Compound, Symmetry, Method, Volume [Å³ per atom]
AsOYZn, "R-3m, #166", r²SCAN, 17.4
Ba2Bi4Mg3, "Cmce, #64", r2SCAN+rVV10, 31.1
Eu2O8P2Sr, "R-3m, #166", r²SCAN, 12.7
CaGa2Ge2, "P-3m1, #164", r²SCAN, 21.6